* amorphous In-Zn-O with In:Zn = 5:1, In atom (bonded to 6 O at 2.11 to 2.63 Å), defect-free, quenched sample 5: HSE06 on r²SCAN geometries (remark: such values missed their lab check, which had only other elements; a learned potential made the glass) quadrupole coupling C_Q of ¹¹⁵In 111 MHz